{"compound": "SrCaMgS3", "space_group": "C2/c", "method": "rev-vdW-DF2", "theoretical minimum vertical band gap [eV]": 3.008}
{"compound": "vacancy-ordered layered perovskite Cs3Bi2Br9", "system": "(0001) biaxial strain, ε = -1.5%", "method": "HSE06 hybrid DFT", "perpendicular strain ε⊥ along the (0001) normal [%]": 1.165}
{"compound": "SrSe3", "space_group": "Pc", "method": "DFT (PBEsol)", "remark": "without LO-TO splitting", "highest phonon wavenumber at q = 0 (without LO–TO splitting) [cm-1]": 249}
{"compound": "Rb2AuAgSe2", "space_group": "C2/m", "method": "BEEF-vdW", "vt (polycrystal) [km/s]": 1.104, "θD from elastic constants [K]": 108.7}
{"compound": "SrPt2Hg3", "space_group": "P6/mmm", "method": "r2SCAN meta-GGA", "bulk modulus B [GPa]": 88}
{"compound": "Ta3Mn", "space_group": "Cmmm", "method": "r2SCAN+rVV10", "theoretical bandgap energy [eV]": 0.00}
{"compound": "In4Se5S", "space_group": "Cm", "system": "uniaxially strained by -1.2% along [010]", "method": "rVV10", "theoretical minimum vertical band gap [eV]": 0.502}
{"compound": "K2PbSTe", "space_group": "P2_1/m", "system": "applied [100]–[010] shear of +1.2%", "method": "DFT (PBEsol)", "remark": "without LO-TO splitting", "highest phonon wavenumber at q = 0 (without LO–TO splitting) [cm-1]": 285}
{"compound": "Sr2CuRuFe2Si4", "space_group": "C222", "method": "r2SCAN+rVV10", "V/N [Å³/atom]": 17.4}
{"compound": "TlHGeF6", "space_group": "P1", "method": "r2SCAN meta-GGA", "remark": "doubtful", "harmonic average of the effective mass of holes over crystal directions [m0]": 2.245}
{"compound": "Mg3Pt2Ag", "space_group": "P4/mmm", "method": "DFT (PBEsol)", "elastic stiffness coefficient c33 [GPa]": 114.7, "elastic stiffness coefficient c44 [GPa]": 69.74, "direction-averaged Drude plasma frequency [eV]": 6.625, "in-plane Drude plasma frequency [eV]": 6.146, "Drude plasma energy ħω_p along the c axis [eV]": 7.493, "direction-averaged ρλ [10⁻¹⁶ Ω m²]": 12.05}
{"compound": "LiFeF6", "space_group": "P312", "system": "lattice parameters set to LiRuF6 values", "method": "DFT (PBEsol)", "theoretical bandgap energy [eV]": 1.47}